Q: What does r2SCAN with a full core hole give for an O atom (neighbours Ga at 1.94 Å (which has 5 O), Ga at 2.09 Å (5 O), In at 2.17 Å (6 O), In at 2.22 Å (5 O)) in amorphous indium gallium oxide with an atomic In:Ga ratio of 2:1 (defect-free, quenched sample 1, 1 eV broadening, energy scale calibrated to ZnO's measured peak) (remark: such values missed their lab check; a learned potential made the glass)?
A: The O K-edge onset energy (σ = 0.25 Mb) is 532.46 eV, the E_centroid (O K-edge XAS, 528–548 eV) is 538.70 eV, the O K-edge NEXAFS peak position (1st of 3) is 534.4 eV, the O K-edge photoabsorption peak location (no. 2 of 3) is 538.4 eV and the energy of the 3rd of 3 peaks in the O K-edge XAS spectrum is 541.1 eV.

Task: estimate the r2SCAN+rVV10 result for an F atom (bonded to B; F-B 1.34 Å) of intact adsorbed BF3 on clean GaAs(110) (coverage 0.74 per nm²).
Answer: vertical distance above the highest heavy atom of the adsorbate-free surface 2.5 Å

Task: estimate the PBEsol on HSE06 geometries result for a carbon dopant on an oxygen site adjacent to a gallium dopant on a hafnium site in ZrHfO4 (#7) (polar orthorhombic phase, Hf and Zr in alternate (001) planes, charge 0, spin 1/2, on the O site with 2 Hf and 1 Zr at a mean 2.11 Å, about C1 symmetry, nucleus: O with 1 Ga at 1.95 Å and 2 Zr at 2.02 to 2.10 Å, 2.96 Å from the atom with the most spin) (remark: this charge is never the stable one; the sign means little, as η is near 1).
Answer: ¹⁷O NQCC 1.44 MHz

Task: estimate the r2SCAN+rVV10 result for 6.25 cat% Y-doped polar orthorhombic HfO2 (Pca21) with charge-compensating vacancies on 1.56% of the oxygen sites and dopants sequentially filling neighboring cation layers perpendicular to the c axis (stress-free, Hf30Y2O63 cell, uniform polarization reversal through the tetragonal structure) (remark: this method missed its lab check; real films switch at far lower fields).
Answer: theoretical intrinsic coercivity from the steepest slope of the polarization-reversal path, forward 15.0 MV/cm and ideal coercive field from the steepest point of the switching energy profile, backward 14.2 MV/cm

Task: estimate the r2SCAN+rVV10 result for an MFM capacitor of tetragonal (P4mm) PbZr0.5Ti0.5O3 (001) with its TiN(001) top and bottom electrodes shorted (17 cation planes thick, ending in PbO, ordered alloy, rock-salt TiN strained to fit the film, abrupt single-domain model, at the interface that the polarization points toward) (remark: not checked against measurements; the electrode is strained by up to 5.5%).
Answer: Pb(film)–Ti(electrode) contacts per unit interface area 6.3 per nm², min. contact length (film Pb to electrode Ti) 2.90 Å and ⟨d⟩ of Pb(film)–Ti(electrode) contacts 2.90 Å

Q: What does DD-r2SCAN give for arsenic on a lattice site adjacent to sulfur on a lattice site in diamond cubic Si (#227) (in its lowest form at each charge)?
A: The minimum eigenvalue of the elastic dipole tensor P(q = +1), electron chemical potential at the VBM (positive for a defect that expands the host) is -3.5 eV, the second-largest principal value of the elastic dipole tensor Pij at q = +1 with the Fermi level at the valence band edge (positive sign for expansion) is -3.5 eV and the largest principal value of the elastic dipole tensor in charge state +1 with the Fermi level at the VBM (positive for lattice expansion) is 13.6 eV.

Task: estimate the HSE06-D3(BJ)//r2SCAN+rVV10 result for the etch step (*NH)(*O)Si(OH)2 + H2O(g) → (*O)Si(OH)3 + *NH2 (H2O breaking the Si-N back bond, with a neighbouring group of the surface as the proton's relay; once the site has reacted with 1 H2O) on amorphous Si2N2O surface with 1.7 NH2/nm², 3.4 OH/nm² and 3.4 NH/nm² (at the Si that starts bonded to O at 1.62, O at 1.63, O at 1.66 and N at 1.71 Å, whose 1.71 Å bond breaks, 1.18 nm² cell) (remark: r2SCAN+rVV10 missed its lab check on barriers; its edge-sharing tetrahedra may be unusually reactive; one patch of a glass that a learned potential made; one site of one small amorphous model; the surface is metastable, as it has a lower form).
Answer: activation energy Ea with respect to the adsorbed reactant state 2.42 eV, TS energy relative to isolated reactants 1.69 eV and activation energy of the reverse reaction 0.70 eV

Q: What does LAK on r2SCAN geometries give for a Zn atom (bonded to 5 O; 3.34 Å from the defect) at an O vacancy holding one H (charge +1; as H on metal; the missing O was bonded to 2 Ga and 1 Zn; nearest metals Ga at 1.8 Å, Ga at 1.9 Å, Zn at 2.2 Å, Ga at 2.9 Å and Zn at 3.4 Å) in amorphous InGaZnO_x (In/Ga/Zn molar ratio 1/3/2) (remark: such values missed their lab check; a learned potential made the glass)?
A: The electric quadrupole interaction constant C_Q(⁶⁷Zn) is -15.9 MHz.